Compound; System; Functional; Minimum Hirshfeld charge on a single Al atom [e]; max. Hirshfeld charge on one Al atom [e]; Least positive Hirshfeld charge on one methyl ligand [e]; Highest signed partial charge on one Me ligand (Hirshfeld partitioning) [e]; Hirshfeld charge on each isopropoxo ligand [e]; Minimum Hirshfeld spin population on any Al atom
gaseous [(AlMe2(OiPr))2]⁺; doublet, cation of: isopropoxodimethylaluminium dimer; ωB97X-D3(BJ); 0.50; 0.58; -0.18; 0.24; 0.04; 0.00